- RhTeBr (space group P3m1): r2SCAN+rVV10 E_exfol 18.5 meV/Å², per-atom exfoliation energy 75 meV/atom, exfoliation energy from a more stable stacking 18.9 meV/Å², electrostatic potential step across the monolayer 0.70 eV
- IrRhBa2 (space group R3m): r2SCAN+rVV10 E_exfol 30.2 meV/Å², per-atom exfoliation energy 126 meV/atom, N(E_F) of the monolayer 0.91 per eV per atom, work function W of the 2D sheet 2.47 eV, monolayer total magnetic moment 0.92 μB per formula unit
- Ba3S2 (space group R-3m): r2SCAN+rVV10 E_exfol 50.2 meV/Å², per-atom exfoliation energy 174 meV/atom, exfoliation energy from a more stable stacking 51.5 meV/Å², N(E_F) of the monolayer 0.62 per eV per atom, work function W of the 2D sheet 3.23 eV
- CoLa4N (space group C2/m): r2SCAN+rVV10 E_exfol 71.4 meV/Å², per-atom exfoliation energy 310 meV/atom, N(E_F) of the monolayer 0.88 per eV per atom, work function W of the 2D sheet 3.07 eV, monolayer total magnetic moment 1.39 μB per formula unit
- AuPd2Ba6 (space group C2/m): r2SCAN+rVV10 E_exfol 32.1 meV/Å², per-atom exfoliation energy 199 meV/atom, N(E_F) of the monolayer 0.86 per eV per atom, work function W of the 2D sheet 2.55 eV, monolayer total magnetic moment 0.78 μB per formula unit
- vanadium ditelluride (VTe2) (space group P-6m2): r2SCAN+rVV10 E_exfol 21.1 meV/Å², per-atom exfoliation energy 80 meV/atom, exfoliation energy from a more stable stacking 21.5 meV/Å²
- CuMnO2F2 (space group Cmmm): r2SCAN+U+rVV10 E_exfol 28.8 meV/Å², per-atom exfoliation energy 85 meV/atom, N(E_F) of the monolayer 0.20 per eV per atom, valence–conduction band overlap in the monolayer 0.66 eV
- SrRe2O8 (space group P-3m1): r2SCAN+rVV10 E_exfol 24.5 meV/Å², per-atom exfoliation energy 83 meV/atom, single-layer ionization energy (IE) 9.10 eV
- PtS2Cl2 (space group C2/m): r2SCAN+rVV10 E_exfol 18.2 meV/Å², per-atom exfoliation energy 57 meV/atom, single-layer ionization energy (IE) 7.07 eV
- WTaTe4 (space group Cm): r2SCAN+rVV10 E_exfol 23.1 meV/Å², per-atom exfoliation energy 89 meV/atom, rigid-layer exfoliation energy 28.4 meV/Å², N(E_F) of the monolayer 0.24 per eV per atom, electrostatic potential step across the monolayer 0.01 eV
- C2H8NNaO6P2 (space group P-1): r2SCAN+rVV10 E_exfol 33.8 meV/Å², per-atom exfoliation energy 36 meV/atom, rigid-layer exfoliation energy 41.5 meV/Å², single-layer ionization energy (IE) 6.16 eV, monolayer electron affinity χ 0.53 eV
- AgBSe2 (space group P-1): r2SCAN+rVV10 E_exfol 14.4 meV/Å², per-atom exfoliation energy 68 meV/atom, single-layer ionization energy (IE) 5.91 eV, monolayer electron affinity χ 3.94 eV
- LuTeBr (space group Pmmn): r2SCAN+rVV10 E_exfol 13.5 meV/Å², per-atom exfoliation energy 55 meV/atom, single-layer ionization energy (IE) 5.51 eV
- Pt2NiBa6 (space group C2/m): r2SCAN+rVV10 E_exfol 32.7 meV/Å², per-atom exfoliation energy 193 meV/atom, N(E_F) of the monolayer 1.10 per eV per atom, work function W of the 2D sheet 2.43 eV, geometric thickness of one layer (without vdW radii) 3.29 Å
- Fe2Te (space group P-3m1): r2SCAN+rVV10 E_exfol 25.4 meV/Å², per-atom exfoliation energy 64 meV/atom, N(E_F) of the monolayer 0.43 per eV per atom, work function W of the 2D sheet 4.12 eV, monolayer total magnetic moment 5.81 μB per formula unit
- molybdenum tetrafluoride (MoF4) (space group P1): r2SCAN+U+rVV10 E_exfol 16.5 meV/Å², per-atom exfoliation energy 42 meV/atom, electrostatic potential step across the monolayer 0.95 eV, geometric thickness of one layer (without vdW radii) 2.64 Å, repeat distance per layer in the bulk 4.80 Å
- MgSb2Te4 (space group R-3m): r2SCAN+rVV10 E_exfol 19.2 meV/Å², per-atom exfoliation energy 44 meV/atom, single-layer ionization energy (IE) 4.95 eV
- ThCaBr6 (space group Pmma): r2SCAN+rVV10 E_exfol 14.7 meV/Å², per-atom exfoliation energy 35 meV/atom, single-layer ionization energy (IE) 6.77 eV, monolayer electron affinity χ 4.14 eV
- VTiSe4 (space group P2/m): r2SCAN+rVV10 E_exfol 22.5 meV/Å², per-atom exfoliation energy 78 meV/atom, N(E_F) of the monolayer 0.22 per eV per atom, work function W of the 2D sheet 5.62 eV, monolayer total magnetic moment 1.21 μB per formula unit
- ZrLa4N4 (space group R-3m): r2SCAN+rVV10 E_exfol 87.0 meV/Å², per-atom exfoliation energy 104 meV/atom, exfoliation energy from a more stable stacking 92.1 meV/Å², N(E_F) of the monolayer 0.40 per eV per atom, work function W of the 2D sheet 3.29 eV
- AsP5 (space group Cm): r2SCAN+rVV10 E_exfol 23.9 meV/Å², per-atom exfoliation energy 93 meV/atom, electrostatic potential step across the monolayer 0.26 eV, geometric thickness of one layer (without vdW radii) 3.00 Å, repeat distance per layer in the bulk 5.32 Å
- TiSiTe3 (space group R-3): r2SCAN+rVV10 E_exfol 18.3 meV/Å², per-atom exfoliation energy 74 meV/atom, single-layer ionization energy (IE) 5.09 eV
- CeS3 (space group P2_1/m): r2SCAN+rVV10 E_exfol 17.9 meV/Å², per-atom exfoliation energy 49 meV/atom, single-layer ionization energy (IE) 6.42 eV, monolayer electron affinity χ 5.57 eV
- InBiS3 (space group Ama2): r2SCAN+rVV10 E_exfol 14.9 meV/Å², per-atom exfoliation energy 39 meV/atom, exfoliation energy from a more stable stacking 16.9 meV/Å²
- SrCoB (space group P4/nmm): r2SCAN+rVV10 E_exfol 71.1 meV/Å², per-atom exfoliation energy 155 meV/atom, N(E_F) of the monolayer 0.51 per eV per atom, work function W of the 2D sheet 3.40 eV, geometric thickness of one layer (without vdW radii) 4.97 Å
- V3CrO10 (space group P-4m2): r2SCAN+U+rVV10 E_exfol 24.2 meV/Å², per-atom exfoliation energy 73 meV/atom, N(E_F) of the monolayer 0.18 per eV per atom, work function W of the 2D sheet 6.69 eV
- GeB2O3F2 (space group P31m): r2SCAN+rVV10 E_exfol 55.8 meV/Å², per-atom exfoliation energy 118 meV/atom, rigid-layer exfoliation energy 85.5 meV/Å², electrostatic potential step across the monolayer 3.74 eV, geometric thickness of one layer (without vdW radii) 2.96 Å
- FeZrCl6 (space group C2/c): r2SCAN+U+rVV10 E_exfol 11.7 meV/Å², per-atom exfoliation energy 50 meV/atom, single-layer ionization energy (IE) 7.18 eV, monolayer electron affinity χ 4.42 eV
- VLiI4 (space group P-1): r2SCAN+U+rVV10 E_exfol 13.7 meV/Å², per-atom exfoliation energy 66 meV/atom, single-layer ionization energy (IE) 6.23 eV
- IrLaBa (space group R-3m): r2SCAN+rVV10 E_exfol 38.9 meV/Å², per-atom exfoliation energy 208 meV/atom, exfoliation energy from a more stable stacking 42.4 meV/Å², N(E_F) of the monolayer 0.94 per eV per atom, electrostatic potential step across the monolayer 0.29 eV
- In3Se4 (space group R-3m): r2SCAN+rVV10 E_exfol 17.5 meV/Å², per-atom exfoliation energy 35 meV/atom, exfoliation energy from a more stable stacking 17.8 meV/Å², N(E_F) of the monolayer 0.14 per eV per atom, work function W of the 2D sheet 5.16 eV
- AlAuSe2 (space group C2): r2SCAN+rVV10 E_exfol 21.2 meV/Å², per-atom exfoliation energy 69 meV/atom, single-layer ionization energy (IE) 5.72 eV